* lanthanum silver oxide (LaAgO2) (space group P63/mmc), 5 GPa: DFT-PBE (remark: doubtful) optical anisotropy Δn (n_e − n_o) -0.066
* zinc-blende CdS (space group F-43m): DFT (LDA) optical anisotropy Δn (n_e − n_o) 0.000 [expt.: CdS (P63mc): size of the birefringence 0.03 (single crystal)]
* indium phosphide (InP): DFT-PBEsol optical anisotropy Δn (n_e − n_o) 0.000
* calcium oxide (CaO2) (space group I4/mmm): DFT-PBEsol (remark: doubtful) optical anisotropy Δn (n_e − n_o) 0.045
* zinc-blende SnC: DFT-PBEsol optical anisotropy Δn (n_e − n_o) 0.000
* Sr3PCl3 (space group Pm-3m), lattice parameters set to Ca3PCl3 values: DFT-PBE optical anisotropy Δn (n_e − n_o) 0.000
* zinc selenide (ZnSe): DFT (LDA) optical anisotropy Δn (n_e − n_o) 0.000